Ba2AgO3 [Immm] by r2SCAN+rVV10 → compression modulus 90 GPa
ScNb3Si4Se4 [P4mm] by r2SCAN+rVV10 → compression modulus 64 GPa